DFT results

crystal	space group	system	theory	remark	highest Γ-point phonon frequency [1/cm]
AgCuSb	F-43m	-3% biaxial strain in the (001) plane	BEEF-vdW	without LO-TO splitting	173
AlIn2P3	C2221	-	DFT-r2SCAN	without LO-TO splitting	423
BW2	I4/mcm	+1.5% uniaxial strain along [100]	DFT-PBEsol	without LO-TO splitting	582
Cd2Sn2S3Te	Amm2	on the lattice of Pb2Sn2S3Te	r²SCAN+rVV10	without LO-TO splitting	247
Pb7Pd5	I4mm	-	DFT-PBEsol	without LO-TO splitting	159
orthorhombic Bi2O5Si	Cmc21	+1.2% shear strain between [001] and [010]	DFT-r2SCAN	without LO-TO splitting	1033
FeSc	Pm-3m	-	DFT (LDA)	without LO-TO splitting	245
AlBiInP	P-4m2	-	PET-OMAD-S (machine-learned potential)	without LO-TO splitting	348